DFT results

[r2SCAN+rVV10] polar orthorhombic (Pca21) ZrO2 with Ce on 12.5% of the cation sites, (111) film at 0% biaxial strain, one quasi-random Zr28Ce4O64 cell, uniform polarization reversal with oxygen crossing the cation planes, through Pbcm: mean anion displacement relative to the cations = 0.759 Å, effective charge of an anion over its travel = -2.03 e